Computed values

With r²SCAN, we obtain for Ba2BiAmO6 (C2/m) an electrons per atom (filled shells, Am 6d) of 1.6, a band centre from the valence band top (filled shells, Am 6d) of -3.53 eV, an electrons per atom (filled shells, Am 5f) of 5.9, a band centre from the valence band top (filled shells, Am 5f) of -1.30 eV, an electrons per atom (filled shells, O 2p) of 4.9 and a band centre from the valence band top (filled shells, O 2p) of -2.69 eV.
With r²SCAN, we obtain for LaY2Cu3 (P4/mmm) a mean Bader charge (La) of 1.14 e, a mean Bader charge (Y) of 1.52 e and a mean Bader charge (Cu) of -1.39 e.